Computed values

compound; space group; system; method; remark; result
AlMe2Cl adsorbed on β-Si3N4(0001) with 6.0 OH and 6.0 NH per nm²; -; coverage 0.67 per nm², intact; HSE06-D3//r2SCAN+rVV10; "not checked against measurements; the surface is metastable, as it has a lower form; a bond of the surface opens"; adsorption energy relative to half a free dimethylaluminum chloride molecule, [AlMe2Cl]2 -0.94 eV
clean TiN(100) surface; -; "surface Ti atom (bonded to 5 N, and to N of the adsorbate; 0.1 Å above the adsorbate-free surface's top heavy atom) beside the adsorbed product of the step HfCp(NMe2)3 → Hf(C5H5)(NMe2)2* + NMe2*, coverage 0.86 per nm²"; PBEsol ΔSCF on r2SCAN+rVV10 geometries; "its lab check passed, but had no case like this; the program warned about the relaxation's electronic state; the product may have lower forms"; Ti 2p3/2 CLS relative to the substrate component 0.39 eV
Ta (tantalum); Im-3m; substitutional P (Ta site) at the 1/2⟨111⟩ dislocation of screw character, Burgers vector 1/2⟨111⟩, line along ⟨111⟩, one defect per 8.5 Å of line; RPBE on PBEsol geometries; the same calculation in r2SCAN missed its lab check; defect–dislocation binding energy, positive for attraction 0.89 eV
H-terminated Si(100)-(2×1) (one H per dimer atom) vs. a-SiO2 (4.1 OH/nm²); -; "initial uptake of tricarbonyl(trimethylenemethane)ruthenium after the inhibitor butylphosphonic acid (100 Pa; a full layer wherever it stays), precursor at 10 Pa"; transition-state theory on r2SCAN+rVV10 (no better than guessing on published processes); "this method missed its lab check on sticking probabilities; first steps on ideal surfaces, not a film's selectivity; one patch of a glass that a learned potential made; the reference surface relaxed to a lower form; the slab has a lower form; this approach missed its lab check on selectivity; uptake on H-terminated Si is rough; uptake on SiO2 may be too high"; "log10 uptake selectivity (rate on H-terminated Si over rate on SiO2) at 150 °C 2.5; log10 uptake selectivity (rate on H-terminated Si over rate on SiO2) at 250 °C 2.5; log10 uptake selectivity (rate on H-terminated Si over rate on SiO2) at 350 °C 2.0"
the reaction HCOOH* + Cl* → HCOO* + HCl* on Mo(321); -; -; rev-vdW-DF2; this method missed its lab check; E_a relative to separately adsorbed reactants 1.49 eV
initially bare Si(100), with buckled dimers (p(2×2)), after adsorbing 3.4 HF per nm²; -; removal of one surface atom as SiF(g), 1.18 nm² cell; RPBE//r2SCAN+rVV10; "not checked against measurements; an upper bound"; removal energy at the easiest site found, with any ligands taken from the surface 5.31 eV
gas-phase EI fragmentation pathway SO2Cl2 + e⁻ → SOCl2 + O⁺ + 2e⁻; -; -; ωB97M-V//ωB97X-D3(BJ); not checked against measurements; thermodynamic threshold (T = 0 K) 17.75 eV
adsorbed layer of N,N'-dimethylacetamidinate (Me-amd) ligands on cobalt (0001); -; 0.85 nm² cell, Me-amd: N,N'-dimethylacetamidinate; RPBE//rev-vdW-DF2; "not checked against measurements; a forced packing, past saturation"; integral formation energy per adsorbate at 4.7 nm⁻² coverage, vs. CH4(g), NH3(g) and H2(g) 7.52 eV
In-Ga-Zn oxide (amorphous, 2:1:3 metal atomic ratio); -; "O atom (bonded to 3 In and 1 Zn; 3.68 Å from the defect) at an O vacancy holding one H (charge +1; as H on metal; the missing O was bonded to 1 In, 2 Ga and 1 Zn; nearest metals Ga at 1.8 Å, Zn at 2.0 Å, Ga at 2.3 Å, In at 2.6 Å and In at 3.3 Å)"; LAK on r2SCAN geometries; "such values missed their lab check; a learned potential made the glass"; ¹⁷O NMR quadrupolar coupling parameter C_Q 2.66 MHz
gas-phase ion-pair formation e⁻ + BMe2(NH2) → BMe(NH2)⁺ + CH3⁻ + e⁻; -; -; PBE0-D3(BJ)//ωB97X-D3(BJ); not checked against measurements; thermodynamic threshold (T = 0 K) 10.53 eV
clean monoclinic HfO2(-111) surface; -; etch step CH3F(g) → CH3 (on 1 O) + F (on 1 Hf) (CH3F breaking its C-F bond), 1.31 nm² cell; rev-vdW-DF2//r2SCAN+rVV10; not checked against measurements; "barrier height measured from the adsorbed state 1.38 eV; transition-state energy relative to the separated reactants 0.75 eV; reverse activation energy 2.61 eV"
amorphous In-Ga-Zn oxide (In:Ga:Zn = 1:3:2); -; "O atom (bonded to 1 In, 1 Ga and 2 Zn; 3.68 Å from the defect) at an O vacancy holding two H (charge +2; as one H on metal and a hydroxyl; the missing O was bonded to 2 Ga and 1 Zn; nearest metals Ga at 1.7 Å, Zn at 1.9 Å, Ga at 2.5 Å, Ga at 3.1 Å and In at 3.5 Å)"; DFT (r2SCAN); "not checked against measurements; a learned potential made the glass; without the cell's charged background, about 0.2 eV higher per unit of positive charge; with the core hole its sign may differ"; "O 1s binding energy shift without final-state effects, relative to the O average in the defect-free film 0.70 eV; change in the atom's initial-state O 1s binding energy on introducing the defect 0.44 eV"
Rh(MeCp)(chd) adsorbed on Rh(211); -; chd: 1,3-cyclohexadiene; r2SCAN+rVV10//rev-vdW-DF2; "the same calculation in rev-vdW-DF2 missed its lab check on binding energies; the slab's lower magnetic state isn't used"; "ΔG_ads (harmonic approximation, 200 °C, 10 Pa) -2.31 eV; ΔG_ads (harmonic approximation, 300 °C, 10 Pa) -2.00 eV; ΔG_ads (harmonic approximation, 400 °C, 10 Pa) -1.70 eV"
reaction Hf(N(CH3)2)2* → Hf(CH3NCH2)(N(CH3)2)* + H* on Hf/N-terminated HfN(100); -; -; harmonic transition-state theory on r2SCAN+rVV10//rev-vdW-DF2; "the same calculation in rev-vdW-DF2 missed its lab check on barriers; the program warned about an electronic state; the barrier may be too low, as DFT didn't follow the whole path"; "log10(k_1/s⁻¹), forward step, T = 200 °C 8.0; log10(k_1/s⁻¹), forward step, T = 300 °C 8.9; log10(k_1/s⁻¹), forward step, T = 400 °C 9.5; log10 of the reverse rate constant in s⁻¹ at 300 °C, per site at unit coverages 5.5"
dissociation of gas-phase OsO2F2⁺ into OsOF2⁺ and O; -; -; ωB97M-V//ωB97X-D3(BJ); not checked against measurements; D(0 K) 3.76 eV
an adlayer of Me-amd on Ru(0001); -; 1.59 nm² cell, Me-amd: N,N'-dimethylacetamidinate; optB88-vdW//rev-vdW-DF2; "not checked against measurements; a forced packing, past saturation"; integral formation energy per adsorbate at 4.4 nm⁻² coverage, vs. CH4(g), NH3(g) and H2(g) 3.49 eV
gaseous NbF2⁺; -; triplet, cation of: niobium difluoride; ωB97M-V//ωB97X-D3(BJ); the singlet is spin-contaminated, so the true gap is probably about twice this; E_el(S = 0) − E_el(S = 1) 0.35 eV
Te:Hf0.5Zr0.5O2 in the non-polar Pbcn phase, 3.12% Te on cation sites; -; stress-free, one quasi-random Zr16Hf15TeO64 cell; DFT (r2SCAN); not checked against measurements; "smallest of the three pseudocubic lattice parameters 4.960 Å; pseudocubic lattice parameter b_pc, with a_pc ≤ b_pc ≤ c_pc 5.235 Å; longest edge of the pseudocubic cell 5.730 Å"
AlN (aluminum nitride); P6_3mc; four-layer ABC-stacked (cubic) inclusion on (0001), both faces together; LDA on r2SCAN geometries; not checked against measurements; fault energy per unit area 403 mJ/m²
SiBr* dissociation to Br* and Si* on the Si-terminated (112) surface of tetragonal WSi2; -; -; rev-vdW-DF2; not checked against measurements; reaction energy relative to isolated adsorbed species, without coadsorbate interactions -0.56 eV
In-Ga-Zn oxide (amorphous, 1:3:6 metal atomic ratio); -; "Ga atom (bonded to 4 O; 3.89 Å from the defect) at an O vacancy (charge +2; the missing O was bonded to 1 Ga and 3 Zn; nearest metals Zn at 2.2 Å, Ga at 2.5 Å, Zn at 2.6 Å, Zn at 2.7 Å and Zn at 3.4 Å)"; DFT (r2SCAN); "such values missed their lab check; a learned potential made the glass"; "C_Q (e²qQ/h) of ⁷¹Ga 16.3 MHz; asymmetry parameter η of the electric field gradient tensor 0.29"
TiSi2 (titanium disilicide); Fddd; migration of the hydrogen interstitial, with a the shortest axis and c the longest; DFT (r2SCAN); not checked against measurements; "migration energy E_m within the (001) plane excluding ZPE 0.39 eV; (001) in-plane migration barrier with zero-point correction 0.37 eV"
ZrN; Fm-3m; randomly placed Zr vacancies, 5.8 per 100 lattice sites, or 12% of the Zr sites, atoms at rest, averaged over directions; r2SCAN + Kubo-Greenwood on PBEsol geometries; not checked against measurements; "ρ_0 64.4 μΩ·cm; residual resistivity per unit defect concentration 11 μΩ cm per % of sites"
the gas-phase reaction HN(CH3)2 + Si(NH2)4 → NH3 + Si(NH2)3(N(CH3)2); -; "second reactant: a molecular model of an amino group; surface modeled: silicon nitride"; transition-state theory with Eckart tunneling on PW6B95-D3(BJ)//ωB97X-D3(BJ); "not checked against measurements; part of the path wasn't followed, so the barrier may be higher"; "log10 k_HPL at 100 °C (k in cm³/molecule/s) -29.6; log10 k_HPL at 200 °C (k in cm³/molecule/s) -26.7; log10 k_HPL at 300 °C (k in cm³/molecule/s) -24.6; log10 k_HPL at 400 °C (k in cm³/molecule/s) -23.2"